{"compound": "polar orthorhombic (Pca21) Hf0.5Zr0.5O2 with Al on 6.25% of the cation sites and Ta on 6.25% of the cation sites", "system": "(001) film at 0% biaxial strain, one quasi-random Hf14Zr14Al2Ta2O64 cell, uniform polarization reversal through the tetragonal structure", "method": "DFT-LDA", "remark": "the same calculation in r2SCAN+rVV10 missed its lab check; the tetragonal structure is distorted; real films switch at far lower fields", "intrinsic coercive field from the path's steepest slope (forward) [MV/cm]": 11.3, "intrinsic coercive field from the path's steepest slope (backward) [MV/cm]": 12.3}
{"compound": "Hf0.5Zr0.5O2 (Pca2₁) doped with Sn at 6.25% of the cation sublattice", "system": "film orientation (111), biaxial strain 0%, one Hf15Zr15Sn2O64 SQS, switching path: uniform, via tetragonal", "method": "DFT-LDA", "remark": "the same calculation in r2SCAN+rVV10 missed its lab check; real films switch at far lower fields", "intrinsic coercive field from the path's steepest slope (forward) [MV/cm]": 14.1, "intrinsic coercive field from the path's steepest slope (backward) [MV/cm]": 14.2}
{"compound": "Pca2_1 Hf0.5Zr0.5O2:(La,Gd) with 6.25% La and 6.25% Gd on the cation sublattice and 3.12% charge-compensating V_O on the O sublattice", "system": "stress-free, single Hf14Zr14La2Gd2O62 special quasirandom structure, collective polarization reversal through the Pbcm intermediate with oxygen crossing the cation planes", "method": "DFT (PBEsol)", "remark": "the same calculation in r2SCAN+rVV10 missed its lab check; real films switch at far lower fields", "intrinsic coercive field from the path's steepest slope (forward) [MV/cm]": 18.3, "intrinsic coercive field from the path's steepest slope (backward) [MV/cm]": 29.4}
{"compound": "S-substituted polar orthorhombic HfO2 (Pca2_1) with S on 3.12% of the anion sites", "system": "crossing pathway (O through the cation planes, via Pbcm), uniform ferroelectric switching in a Hf32O62S2 supercell at zero stress", "method": "r²SCAN+rVV10", "remark": "this method missed its lab check; real films switch at far lower fields", "intrinsic coercive field from the path's steepest slope (forward) [MV/cm]": 14.0, "intrinsic coercive field from the path's steepest slope (backward) [MV/cm]": 14.0}
{"compound": "wurtzite AlN with Zn on 8.33% of the cation sites and Zr on 8.33% of the cation sites", "system": "(0001) film at +3% biaxial strain, one quasi-random Al40Zn4Zr4N48 cell, uniform polarization reversal through the layered hexagonal structure", "method": "DFT (PBEsol)", "remark": "the same calculation in r2SCAN+rVV10 missed its lab check; real films switch at far lower fields", "intrinsic coercive field from the path's steepest slope (forward) [MV/cm]": 15.5, "intrinsic coercive field from the path's steepest slope (backward) [MV/cm]": 16.0}
{"compound": "wurtzite GaN with 8.33% Mg and 8.33% Hf on the cation sublattice", "system": "(0001) film, -2% biaxial strain, Ga40Mg4Hf4N48 SQS cell, homogeneous polarization switching via the h-BN-like structure", "method": "DFT-LDA", "remark": "the same calculation in r2SCAN+rVV10 missed its lab check; real films switch at far lower fields", "intrinsic coercive field from the path's steepest slope (forward) [MV/cm]": 44.0, "intrinsic coercive field from the path's steepest slope (backward) [MV/cm]": 43.2}
{"compound": "ZrO2:(La,F) in the polar Pca2₁ phase, 6.25% cation-site La and 3.12% anion-site F", "system": "stress-free, single Zr30La2O62F2 special quasirandom structure, collective polarization reversal through the Pbcm intermediate with oxygen crossing the cation planes", "method": "DFT-LDA", "remark": "the same calculation in r2SCAN+rVV10 missed its lab check; real films switch at far lower fields", "intrinsic coercive field from the path's steepest slope (forward) [MV/cm]": 15.2, "intrinsic coercive field from the path's steepest slope (backward) [MV/cm]": 14.3}
{"compound": "Ca/W co-substituted Pca2₁ HfO2 (Ca on 3.12% of cation sites, W on 3.12% of cation sites)", "system": "zero stress, single Hf30CaWO64 SQS cell, homogeneous polarization switching with polar and spacer layers interchanged", "method": "r2SCAN meta-GGA", "remark": "the same calculation in r2SCAN+rVV10 missed its lab check; another path to the same state is lower; real films switch at far lower fields", "intrinsic coercive field from the path's steepest slope (forward) [MV/cm]": 18.2, "intrinsic coercive field from the path's steepest slope (backward) [MV/cm]": 13.3}
{"compound": "HfO2 (polar orthorhombic Pca2₁) doped with Sc on 6.25% of the cation sublattice and charge-balanced by vacancies on 1.56% of O sites", "system": "-1% biaxially strained (111) film, disorder represented by a single Hf30Sc2O63 SQS, concerted polarization flip via Pbcm as the oxygens pass between cations from one side of their plane to the other", "method": "r²SCAN+rVV10", "remark": "this method missed its lab check; real films switch at far lower fields", "intrinsic coercive field from the path's steepest slope (forward) [MV/cm]": 18.0, "intrinsic coercive field from the path's steepest slope (backward) [MV/cm]": 17.6}
{"compound": "polar orthorhombic (Pca21) ZrO2 with La on 12.5% of the cation sites and Mo on 6.25% of the cation sites", "system": "stress-free, one quasi-random Zr26La4Mo2O64 cell, uniform polarization reversal with oxygen crossing the cation planes, through Pbcm", "method": "r²SCAN+rVV10", "remark": "this method missed its lab check; real films switch at far lower fields", "intrinsic coercive field from the path's steepest slope (forward) [MV/cm]": 14.2, "intrinsic coercive field from the path's steepest slope (backward) [MV/cm]": 18.5}
{"compound": "Sr/W co-substituted Pca2₁ HfO2 (Sr on 6.25% of cation sites, W on 6.25% of cation sites)", "system": "stress-free, one Hf28Sr2W2O64 SQS, homogeneous ferroelectric reversal along the tetragonal-mediated path", "method": "DFT (PBEsol)", "remark": "the same calculation in r2SCAN+rVV10 missed its lab check; real films switch at far lower fields", "intrinsic coercive field from the path's steepest slope (forward) [MV/cm]": 8.6, "intrinsic coercive field from the path's steepest slope (backward) [MV/cm]": 10.6}
{"compound": "Hf0.5Zr0.5O2 (Pca2₁) doped with Ce at 12.5% of the cation sublattice", "system": "biaxially strained (0%) (111) film, single Hf14Zr14Ce4O64 SQS, coherent polarization reversal by exchange of the polar and nonpolar spacer layers", "method": "DFT-LDA", "remark": "the same calculation in r2SCAN+rVV10 missed its lab check; real films switch at far lower fields", "intrinsic coercive field from the path's steepest slope (forward) [MV/cm]": 9.1, "intrinsic coercive field from the path's steepest slope (backward) [MV/cm]": 7.6}
{"compound": "HfO2 (polar orthorhombic Pca2₁) doped with Sc on 12.5% of the cation sublattice and charge-balanced by vacancies on 3.12% of O sites", "system": "+2% biaxially strained (111) film, disorder represented by a single Hf28Sc4O62 SQS, concerted polarization flip via Pbcm as the oxygens pass between cations from one side of their plane to the other", "method": "r²SCAN+rVV10", "remark": "this method missed its lab check; real films switch at far lower fields", "intrinsic coercive field from the path's steepest slope (forward) [MV/cm]": 17.6, "intrinsic coercive field from the path's steepest slope (backward) [MV/cm]": 18.0}
{"compound": "polar orthorhombic (Pca21) ZrO2 with Be on 3.12% of the cation sites and compensating vacancies on 1.56% of the O sites", "system": "(111) film at 0% biaxial strain, one quasi-random Zr31BeO63 cell, uniform polarization reversal with oxygen crossing the cation planes, through Pbcm", "method": "DFT (PBEsol)", "remark": "the same calculation in r2SCAN+rVV10 missed its lab check; real films switch at far lower fields", "intrinsic coercive field from the path's steepest slope (forward) [MV/cm]": 23.3, "intrinsic coercive field from the path's steepest slope (backward) [MV/cm]": 13.7}
{"compound": "wurtzite AlN with O on 6.25% of the anion sites and compensating vacancies on 2.08% of the cation sites", "system": "(0001) film at +2% biaxial strain, Al47N45O3 cell, uniform polarization reversal through the layered hexagonal structure", "method": "DFT-LDA", "remark": "the same calculation in r2SCAN+rVV10 missed its lab check; real films switch at far lower fields", "intrinsic coercive field from the path's steepest slope (forward) [MV/cm]": 26.0, "intrinsic coercive field from the path's steepest slope (backward) [MV/cm]": 26.1}
{"compound": "polar orthorhombic (Pca21) Hf0.75Zr0.25O2 with Ba on 3.12% of the cation sites and compensating vacancies on 1.56% of the O sites", "system": "stress-free, one quasi-random Hf23Zr8BaO63 cell, uniform polarization reversal with oxygen crossing the cation planes, through Pbcm", "method": "DFT-LDA", "remark": "the same calculation in r2SCAN+rVV10 missed its lab check; real films switch at far lower fields", "intrinsic coercive field from the path's steepest slope (forward) [MV/cm]": 19.6, "intrinsic coercive field from the path's steepest slope (backward) [MV/cm]": 18.3}
{"compound": "Ba/Ta co-substituted Pca2₁ ZrO2 (Ba on 6.25% of cation sites, Ta on 12.5% of cation sites)", "system": "stress-free, single Zr26Ta4Ba2O64 special quasirandom structure, collective polarization reversal through the Pbcm intermediate with oxygen crossing the cation planes", "method": "DFT-LDA", "remark": "the same calculation in r2SCAN+rVV10 missed its lab check; real films switch at far lower fields", "intrinsic coercive field from the path's steepest slope (forward) [MV/cm]": 14.1, "intrinsic coercive field from the path's steepest slope (backward) [MV/cm]": 15.7}
{"compound": "wurtzite ZnO with Li on 8.33% of the cation sites and Al on 8.33% of the cation sites", "system": "stress-free, one quasi-random Zn40Li4Al4O48 cell, uniform polarization reversal through the layered hexagonal structure", "method": "r2SCAN meta-GGA", "remark": "the same calculation in r2SCAN+rVV10 missed its lab check; real films switch at far lower fields", "intrinsic coercive field from the path's steepest slope (forward) [MV/cm]": 16.1, "intrinsic coercive field from the path's steepest slope (backward) [MV/cm]": 15.3}
{"compound": "polar orthorhombic (Pca21) HfO2 with Y on 6.25% of the cation sites and compensating vacancies on 1.56% of the O sites", "system": "(001) film at -2% biaxial strain, one quasi-random Hf30Y2O63 cell, uniform polarization reversal with oxygen crossing the cation planes, through Pbcm", "method": "DFT (PBEsol)", "remark": "the same calculation in r2SCAN+rVV10 missed its lab check; real films switch at far lower fields", "intrinsic coercive field from the path's steepest slope (forward) [MV/cm]": 21.6, "intrinsic coercive field from the path's steepest slope (backward) [MV/cm]": 21.4}
{"compound": "Pca2_1 HfO2:(Gd,Si) with 12.5% Gd and 6.25% Si on the cation sublattice and 3.12% charge-compensating V_O on the O sublattice", "system": "stress-free, single Hf26Gd4Si2O62 special quasirandom structure, collective polarization reversal through the Pbcm intermediate with oxygen crossing the cation planes", "method": "DFT (PBEsol)", "remark": "the same calculation in r2SCAN+rVV10 missed its lab check; the polar phase is strongly distorted; real films switch at far lower fields", "intrinsic coercive field from the path's steepest slope (forward) [MV/cm]": 21.1, "intrinsic coercive field from the path's steepest slope (backward) [MV/cm]": 29.1}
{"compound": "Hf0.5Zr0.5O2 (polar orthorhombic Pca2₁) doped with Mg on 3.12% of the cation sublattice and charge-balanced by vacancies on 1.56% of O sites", "system": "+3% biaxially strained (001) film, disorder represented by a single Zr16Hf15MgO63 SQS, concerted polarization flip via Pbcm as the oxygens pass between cations from one side of their plane to the other", "method": "r²SCAN+rVV10", "remark": "this method missed its lab check; real films switch at far lower fields", "intrinsic coercive field from the path's steepest slope (forward) [MV/cm]": 15.0, "intrinsic coercive field from the path's steepest slope (backward) [MV/cm]": 14.9}